Task: estimate the DFT-PBEsol result for polar orthorhombic (Pca21) HfO2 with La on 6.25% of the cation sites, Ce on 3.12% of the cation sites and compensating vacancies on 1.56% of the O sites (stress-free, one quasi-random Hf29La2CeO63 cell, uniform polarization reversal with the polar and spacer layers swapping roles) (remark: the same calculation in r2SCAN+rVV10 missed its lab check; another path to the same state is lower; real films switch at far lower fields).
Answer: intrinsic Ec from the steepest slope of the path (forward) 14.0 MV/cm and theoretical intrinsic coercivity from the steepest slope of the polarization-reversal path, backward 11.6 MV/cm

Q: What does DFT (LDA) give for vacancy-compensated Gd-doped Pca2₁ Hf0.5Zr0.5O2, Gd on 6.25% of cation sites and vacancies on 1.56% of O sites ((001) thin film, in-plane biaxial strain +3%, one Hf15Zr15Gd2O63 quasirandom supercell, homogeneous ferroelectric switching along the Pbcm path in which O²⁻ penetrates the cation planes) (remark: the same calculation in r2SCAN+rVV10 missed its lab check; real films switch at far lower fields)?
A: The intrinsic Ec from the steepest slope of the path (forward) is 15.5 MV/cm and the theoretical intrinsic coercivity from the steepest slope of the polarization-reversal path, backward is 14.5 MV/cm.

Q: What does r²SCAN+rVV10 give for vacancy-compensated Pb-doped Pca2₁ Hf0.5Zr0.5O2, Pb on 6.25% of cation sites and vacancies on 3.12% of O sites (zero external stress, single Hf15Zr15Pb2O62 SQS cell, concerted ferroelectric switching by O migration across the cation layers via Pbcm) (remark: this method missed its lab check; real films switch at far lower fields)?
A: The intrinsic Ec from the steepest slope of the path (forward) is 14.9 MV/cm and the theoretical intrinsic coercivity from the steepest slope of the polarization-reversal path, backward is 14.8 MV/cm.

Q: What does DFT-r2SCAN give for w-AlN:In with In at 16.7% of cation sites ((0001) film, -1% biaxial strain, Al40In8N48 SQS cell, homogeneous polarization switching via the h-BN-like structure) (remark: the same calculation in r2SCAN+rVV10 missed its lab check; real films switch at far lower fields)?
A: The intrinsic Ec from the steepest slope of the path (forward) is 46.4 MV/cm and the theoretical intrinsic coercivity from the steepest slope of the polarization-reversal path, backward is 46.1 MV/cm.

Task: estimate the r²SCAN+rVV10 result for polar orthorhombic (Pca21) HfO2 with Ta on 3.12% of the cation sites and N on 1.56% of the anion sites (stress-free, one quasi-random Hf31TaO63N cell, uniform polarization reversal through the tetragonal structure) (remark: this method missed its lab check; real films switch at far lower fields).
Answer: intrinsic Ec from the steepest slope of the path (forward) 19.5 MV/cm and theoretical intrinsic coercivity from the steepest slope of the polarization-reversal path, backward 19.9 MV/cm

Q: What does r²SCAN+rVV10 give for wurtzite ZnO with Sr on 4.17% of the cation sites (stress-free, one quasi-random Zn46Sr2O48 cell, uniform polarization reversal through the layered hexagonal structure) (remark: this method missed its lab check; real films switch at far lower fields)?
A: The intrinsic Ec from the steepest slope of the path (forward) is 18.4 MV/cm and the theoretical intrinsic coercivity from the steepest slope of the polarization-reversal path, backward is 18.3 MV/cm.

Task: estimate the DFT-PBEsol result for vacancy-compensated Sc-doped Pca2₁ ZrO2, Sc on 6.25% of cation sites and vacancies on 1.56% of O sites ((001) thin film, in-plane biaxial strain +2%, one Zr30Sc2O63 quasirandom supercell, homogeneous ferroelectric switching along the Pbcm path in which O²⁻ penetrates the cation planes) (remark: the same calculation in r2SCAN+rVV10 missed its lab check; real films switch at far lower fields).
Answer: intrinsic Ec from the steepest slope of the path (forward) 14.8 MV/cm and theoretical intrinsic coercivity from the steepest slope of the polarization-reversal path, backward 14.5 MV/cm

Task: estimate the DFT-r2SCAN result for polar orthorhombic (Pca21) HfO2 with Ca on 6.25% of the cation sites and Mo on 6.25% of the cation sites (stress-free, one quasi-random Hf28Ca2Mo2O64 cell, uniform polarization reversal with oxygen crossing the cation planes, through Pbcm) (remark: the same calculation in r2SCAN+rVV10 missed its lab check; real films switch at far lower fields).
Answer: intrinsic Ec from the steepest slope of the path (forward) 18.7 MV/cm and theoretical intrinsic coercivity from the steepest slope of the polarization-reversal path, backward 17.5 MV/cm

Task: estimate the DFT-PBEsol result for wurtzite GaN with Zn on 25% of the cation sites and Zr on 25% of the cation sites (stress-free, one quasi-random Ga24Zn12Zr12N48 cell, uniform polarization reversal through the layered hexagonal structure) (remark: the same calculation in r2SCAN+rVV10 missed its lab check; real films switch at far lower fields).
Answer: intrinsic Ec from the steepest slope of the path (forward) 16.3 MV/cm and theoretical intrinsic coercivity from the steepest slope of the polarization-reversal path, backward 16.9 MV/cm

Task: estimate the DFT-r2SCAN result for polar Pca2₁ Hf0.5Zr0.5O2 with cation-site Nb and anion-site N fractions of 6.25% and 3.12% respectively (stress-free, one Hf15Zr15Nb2O62N2 SQS, homogeneous ferroelectric reversal along the tetragonal-mediated path) (remark: the same calculation in r2SCAN+rVV10 missed its lab check; real films switch at far lower fields).
Answer: intrinsic Ec from the steepest slope of the path (forward) 11.1 MV/cm and theoretical intrinsic coercivity from the steepest slope of the polarization-reversal path, backward 15.0 MV/cm

Task: estimate the r²SCAN+rVV10 result for polar orthorhombic (Pca21) ZrO2 ((001) film at +2% biaxial strain, uniform polarization reversal through the tetragonal structure) (remark: this method missed its lab check; real films switch at far lower fields).
Answer: intrinsic Ec from the steepest slope of the path (forward) 9.8 MV/cm and theoretical intrinsic coercivity from the steepest slope of the polarization-reversal path, backward 9.8 MV/cm

Q: What does DFT (LDA) give for w-GaN:Gd with Gd at 16.7% of cation sites (σ = 0, Ga40Gd8N48 SQS (one configuration), homogeneous P reversal, wurtzite → h-BN-like → inverted wurtzite) (remark: the same calculation in r2SCAN+rVV10 missed its lab check; real films switch at far lower fields)?
A: The intrinsic Ec from the steepest slope of the path (forward) is 30.9 MV/cm and the theoretical intrinsic coercivity from the steepest slope of the polarization-reversal path, backward is 30.6 MV/cm.